Calculated properties

formula  space group  case  functional  nearest-neighbour distance of Bi in the bulk, charge state +1 [Å]  Löwdin charge of Bi in the bulk, charge state +1 [e]
cubic silicon (Si)  Fd-3m  bismuth replacing silicon at the Shockley partial of 90° character, Burgers vector 1/6⟨112⟩, line along ⟨110⟩, glide plane (111), core structure: glide set, with the single-period reconstruction, one defect per 15.4 Å of line  r2SCAN meta-GGA  2.62  0.31